Simulation summary

LDA gives a (010) slab of Pd2InSb (space group P21/c) (9.4 Å thick) (remark: doubtful: it includes the strain energy of another functional's geometry) a γ_surf of 1.25 J m⁻².
HSEsol predicts that a (10-10) slab of MgYAl (space group P63/mmc) (4.4 Å thick) (remark: doubtful: it includes the strain energy of another functional's geometry) has a γ_surf of 1.51 J m⁻².
r2SCAN+rVV10 gives the (010) surface of Pb2Sn2SeTe3 (space group C2/m) (4.4 Å film) (remark: doubtful: it includes the strain energy of another functional's geometry) a γ_surf of 0.30 J m⁻².
LDA predicts that a (001) slab of Ni6AuZn5 (space group P2/m) (18.7 Å thick) (remark: doubtful: it includes the strain energy of another functional's geometry) has a γ_surf of 1.95 J m⁻².